{"formula": "amorphous SiO2 with 4.1 OH per nm²", "case": "reaction O-H* + Zr(NMe2)4 → O-Zr(NMe2)3* + HNMe2 (Zr(NMe2)4 = tetrakis(dimethylamido)zirconium) at a full inhibitor layer of (dimethylamino)trimethylsilane (bound by SiMe3(NMe2) + H* → SiC3H9* + C2H7N; 2.8 per nm²), less one molecule per cell,, 1.45 nm² cell", "xc": "ωB97M-V//r²SCAN+rVV10", "remark": "not checked against measurements; from a constrained structure, not a true saddle; one patch of a glass that a learned potential made; the slab has a lower form", "apparent activation energy relative to the separated reactants [eV]": -0.71, "energy barrier with respect to the adsorbed state [eV]": 0.14}
{"formula": "bare ruthenium(0001)", "case": "reaction RuO4 → RuO3* + O* at a full inhibitor layer of hexafluoroacetylacetone (enol) (bound by Hhfac → C5HO2F6* + ½ H2; 2.5 per nm²), supercell area of 1.57 nm²", "xc": "optB88-vdW//r²SCAN+rVV10", "remark": "not checked against measurements; from a constrained structure, not a true saddle; its electronic state is in doubt; the top may be a constrained point on the way into the layer", "apparent activation energy relative to the separated reactants [eV]": 0.15, "change in transition-state energy due to the inhibitor (inhibited − uninhibited, most favorable site on each) [eV]": 4.72}
{"formula": "amorphous Al₂O₃ surface with an OH density of 7.2 nm⁻²", "case": "reaction [C6H5S]* + MoO2Cl2 → Cl* + [C6H5S]MoO2Cl at a full inhibitor layer of benzenethiol (bound by PhSH + OH* → C6H5S* + H2O; 2.7 per nm²), less one molecule per cell,, supercell area of 1.11 nm²", "xc": "optB88-vdW//r²SCAN+rVV10", "remark": "not checked against measurements; from a constrained structure, not a true saddle; one patch of a glass that a learned potential made; the slab has a lower form; the true top may be higher", "apparent activation energy relative to the separated reactants [eV]": -0.68, "energy barrier with respect to the adsorbed state [eV]": 0.76}
{"formula": "bare tungsten(110)", "case": "reaction HfCp(NMe2)3 → Hf(C5H5)(NMe2)2* + NMe2* (HfCp(NMe2)3 = (cyclopentadienyl)tris(dimethylamido)hafnium) at a full inhibitor layer of (dimethylamino)trimethylsilane (bound by SiMe3(NMe2) → SiC5H14N* + ½ H2; 2.0 per nm²), supercell area of 1.48 nm²", "xc": "optB88-vdW//r²SCAN+rVV10", "remark": "not checked against measurements; from a constrained structure, not a true saddle; the inhibitors move aside, over an unknown barrier", "apparent activation energy relative to the separated reactants [eV]": 2.01, "energy barrier with respect to the adsorbed state [eV]": 2.92, "change in transition-state energy due to the inhibitor (inhibited − uninhibited, most favorable site on each) [eV]": 4.24}
{"formula": "(0001)-oriented β-Si₃N₄ surface exposing 6.0 Si-H sites/nm² and 6.0 NH sites/nm²", "case": "reaction N-H* + RuO4 → N-RuO3(OH)*, supercell area of 1.50 nm²", "xc": "optB88-vdW//r²SCAN+rVV10", "remark": "r2SCAN+rVV10 missed its lab check on barriers", "apparent activation energy relative to the separated reactants [eV]": 1.10}